r2SCAN meta-GGA run on Ga7Ni2Y2Ge (space group I4mm, tetragonal) finished: formation energy per atom = -0.55 eV per atom
DFT (PBEsol) run on Y3AsS2 (space group P-3m1, trigonal) finished: density ρ = 5.23 g/cm^3, total density of states (TDOS) at EF = 0.35 per eV per atom
HSE06 hybrid DFT run on CdLi4Sb2 (space group Pmn21, orthorhombic) finished: calculated minimum direct energy gap = 1.32 eV
r2SCAN+rVV10 run on Mg9Se8I2 (space group P-3m1) finished: energy above the lowest-energy combination of other phases = 25 meV/atom
a calculation of effective masses (r2SCAN on HSE06's structure, without spin-orbit coupling) run on YCuTe2 (space group P3m1) finished: average effective mass of holes = 0.49 m0, electron density-of-states effective mass = 1.775 m0, electron effective mass in the lightest direction = 0.48 m0, m*e along the heaviest axis = 1.35 m0, interband spacing to the next-higher band at the electron band edge = 1.76 eV, DOS effective mass md* for holes = 1.246 m0
rev-vdW-DF2 run on AuICl4 (space group C2/m) finished: formation energy per atom = -0.30 eV per atom
r2SCAN+rVV10 run on TaCsF6 (space group R-3, rhombohedral) finished: lowest optical phonon frequency ω_opt(Γ) = 74 cm-1, wavenumber of the highest vibrational mode at the Brillouin zone center with TO–LO splitting = 686 cm-1
r2SCAN+rVV10 run on Pb2ZnCdK4 (space group C2/m, monoclinic) finished: formation energy per atom = -0.22 eV per atom
r2SCAN meta-GGA run on AlCa (space group Pm-3m, cubic) finished: magnetic moment per atom = 0.00 μ_B/atom
r2SCANh run on PdCu2Cs4S6 (space group C2/m, monoclinic) finished: calculated electronic band gap = 1.36 eV
HSE06 hybrid DFT run on BaB2O4 (space group C2, monoclinic) finished: calculated minimum direct energy gap = 6.58 eV
DFT (PBEsol) run on Lu2S (space group P-3m1, trigonal) finished: formation energy per atom = -1.29 eV per atom
r2SCAN+rVV10 run on BaRhH2 (space group P4/mmm), wavelength: 633, thickness: 10 finished: chroma in the L*a*b* color space = 8, solar-weighted absorptance of a planar surface = 47 %, visible light transmittance of a film 10 nm thick = 45 %, width of the energy window where the principal components of Re ε differ in sign = 0.92 eV, reflectance contrast between polarisations at 633 nm = 11 points
r2SCAN meta-GGA run on Bi3Pd3Li4 (space group I-4m2, tetragonal) finished: mean atomic volume = 19.6 Å^3/atom
r2SCAN meta-GGA run on LiPt8Ga16 (space group Fm-3m) finished: formation energy per atom = -0.64 eV per atom
r2SCAN meta-GGA run on TiCH (space group F-43m) finished: formation energy per atom = 0.01 eV per atom